Calculated properties

| crystal | symmetry | case | lab value | theory | remark | result |
|---|---|---|---|---|---|---|
| Ir3Te8 | R-3, rhombohedral | - | - | r2SCAN+rVV10 | - | bulk modulus 80 GPa |
| CaGeB2O6 | R-3, rhombohedral | start: r²SCAN | - | GW (G0W0 from r2SCAN) | - | theoretical energy gap 7.88 eV |
| CoSrF6 | R-3m, rhombohedral | - | - | the RPA on formation and cohesion (on r2SCAN's orbitals) | - | atomisation energy per atom within the random phase approximation (RPA) 3.88 eV per atom |
| CaMnC | P4/nmm | - | - | r2SCAN+rVV10 | - | ΔEf -0.12 eV per atom |
| copper(II) metavanadate | P-1, triclinic | - | - | HSE06 | - | theoretical energy gap 3.32 eV |
| Ni9ZnO10 | P-1, triclinic | - | - | r2SCAN+DMFT at 600 K | - | share of the density of states projected onto magnetic ions at the poorer edge of that gap 0.00 % |
| Y2AsS | R-3m, rhombohedral | - | - | r²SCAN | - | net magnetic moment μ 0.00 μ_B/atom |
| AlGeTe3 | R-3, rhombohedral | - | - | r2SCAN+rVV10 | - | shear elastic modulus 18 GPa; Young's modulus 45 GPa |
| bismuth sesquioxide | P-3m1, trigonal | (01-11) facet | - | r²SCAN | - | surface formation energy 0.13 J/m² |
| RhSbAs | P21/c, monoclinic | - | band gap = 0.4 eV (ceramic, 300 to 500 K, thermal gap, approximate, resistivity vs temperature) | r2SCANh | - | theoretical energy gap 0.75 eV |
| MgCaBaP2 | Cmc21, orthorhombic | - | - | r²SCAN | - | density ρ 3.30 g cm⁻³; energy relative to competing phases -26 meV atom⁻¹; cohesive energy Ec 3.79 eV per atom |
| bixbyite-type dithulium trisulfide | - | - | - | G0W0 from r2SCAN | 4f levels left out | smallest vertical quasi-particle gap at the G₀W₀ level with an r²SCAN reference 3.87 eV; difference between the direct and fundamental band gaps (G0W0 from r2SCAN) 0.00 eV |